Computed values

[rev-vdW-DF2] H2* → 2 H* on ethylbenzene-precovered Mo(110) (2.3 PhEt nm⁻²), 1.75 nm² cell, PhEt: ethylbenzene (remark: this method missed its lab check on clean surfaces' barriers; any barrier to entering the layer is left out): apparent activation energy relative to the gas-phase reactant = -0.33 eV
[rev-vdW-DF2] CH3CH2OH* → CH2CH2OH* + H* step on the (0001) facet of Ru precovered with 1.3 COD per nm², 1.59 nm² cell, cod: 1,5-cyclooctadiene (remark: this method missed its lab check on clean surfaces' barriers; any barrier to entering the layer is left out): apparent activation energy relative to the gas-phase reactant = -0.03 eV